First-principles data

Compound & Symmetry & Theory & Result \\
\hline
HfTiN & Cmmm & r²SCAN & bulk modulus 208 GPa \\
SrPt2SnSb & P21/m & r²SCAN & field gradient Vzz (Sr) -2.97 ×10²¹ V/m²; field gradient's asymmetry (Sr) 0.87; quadrupole coupling size (Sr) 21.9 MHz; highest NQR line (Sr) 3.41 MHz; field gradient Vzz (Sn) 5.24 ×10²¹ V/m²; field gradient's asymmetry (Sn) 0.83 \\
Sr2MgIn3Ga4 & P-4m2 & r²SCAN & reflectance (450 nm) 59 %; reflectance (550 nm) 59 %; reflectance (633 nm) 58 %; reflectance (650 nm) 56 % \\
TaW & Cmme & r²SCAN & interband ε2 (0.5 eV) 58; interband ε2 (0.75 eV) 35; interband ε2 (1 eV) 24; interband ε2 (1.25 eV) 22; interband ε2 (1.5 eV) 23; interband ε2 (2 eV) 21 \\
C11H11ClN2Sn & P-1 & r²SCAN+rVV10 & elastic constant (C11) 13.9 GPa; elastic constant (C12) 8.1 GPa; elastic constant (C13) 7.4 GPa; elastic constant (C22) 19.7 GPa; elastic constant (C23) 9.8 GPa; elastic constant (C33) 21.8 GPa \\
Na3Mn2CrTe6 & C2/m & r²SCAN+rVV10 & formation energy -0.72 eV per atom \\
C14H15Cl2NS & P-1 & r²SCAN+rVV10 & bulk modulus 12 GPa \\
C4H5O4NS & P-1 & r²SCAN+rVV10 & quadrupole coupling size (S) 11.5 MHz; highest NQR line (S) 6.61 MHz \\
VCr3Ir4 & I4/mmm & r²SCAN & mean Bader charge (V) 1.30 e; mean Bader charge (Cr) 0.95 e; mean Bader charge (Ir) -1.04 e \\
Cs2LiSrBr5 & Cmc21 & r²SCAN+rVV10 & field gradient Vzz (Li) 0.103 ×10²¹ V/m²; field gradient's asymmetry (Li) 0.44; quadrupole coupling size (Li) 0.099 MHz; highest NQR line (Li) 0.051 MHz; field gradient Vzz (Sr) 3.35 ×10²¹ V/m²; field gradient's asymmetry (Sr) 0.83 \\
LiNp5S8 & P1 & r²SCAN & effective density of valence states at 300 K 3e+20 per cm³; distance to the next valence band of its spin 0.01 eV; distance to the valence top of the other spin 1.46 eV \\
Na2ThAs2 & P-3m1 & r²SCAN+rVV10 & bulk modulus 49 GPa \\